Rb2Cu2TiS4 (space group P42/mcm), Er on Cu's site
functional: r2SCAN with HSE06 band edges
remark: further charges may be stable
unpaired electron count excluding 4f shells at charge +2: 0.00
unpaired electron count excluding 4f shells at charge 0: 2

alpha-Tb₂S₃, substitutional Cr impurity at the Tb site, Wyckoff 4c, x = 0.19, y = 0.25, z = 0.5
functional: r2SCAN with HSE06 band edges
unpaired electron count excluding 4f shells at charge +2: 3

ZnBr₂ (space group I4₁/acd), substitutional Nd impurity at the Zn site
functional: r2SCAN+rVV10 with HSE06 band edges
unpaired electron count excluding 4f shells at charge +1: 0.00
unpaired electron count excluding 4f shells at charge 0: 1
unpaired electron count excluding 4f shells at charge -1: 0.00

Tb₃ONSe₂ (space group C2/m), substitutional Mg impurity at the Tb site, on the 4i (0.19, 0, 0.68) site
functional: r2SCAN with HSE06 band edges
remark: further charges may be stable
unpaired electron count excluding 4f shells at charge 0: 1
unpaired electron count excluding 4f shells at charge -1: 0.00

CaFe2O4-type Sc₂SrO₄, substitutional Dy impurity at the Sr site
functional: r2SCAN with HSE06 band edges
remark: further charges may be stable
unpaired electron count excluding 4f shells at charge +1: 0.00
unpaired electron count excluding 4f shells at charge 0: 1

LiNb3O8 (space group Cmcm), Pm on Li's site
functional: r2SCAN with HSE06 band edges
remark: further charges may be stable
unpaired electron count excluding 4f shells at charge +2: 0.00
unpaired electron count excluding 4f shells at charge +1: 1

Be₃SrO₄ (space group P6̄2c), substitutional Pr impurity at the Sr site
functional: r2SCAN with HSE06 band edges
remark: further charges may be stable
unpaired electron count excluding 4f shells at charge +1: 0.00
unpaired electron count excluding 4f shells at charge 0: 1

ZnTbCsSe₃ (space group Cmcm), substitutional Mg impurity at the Tb site
functional: r2SCAN+rVV10 with HSE06 band edges
remark: further charges may be stable
unpaired electron count excluding 4f shells at charge 0: 1
unpaired electron count excluding 4f shells at charge -1: 0.00